r2SCAN+rVV10 gives the etch step (*Ge)Ge(OH)3 + H2O(g) + NH3(g) → *GeH + Ge(OH)4(g) + NH3(g) (H2O breaking the last Ge-Ge back bond, with NH3 as the proton's relay; once the site has reacted with 2 H2O) on (110) surface of germanium with every outermost atom terminated by a single hydrogen atom (1.36 nm² cell) (remark: may include the relief of strain in an etched pit) a length of the new Ge-H bond in the product of 1.54 Å.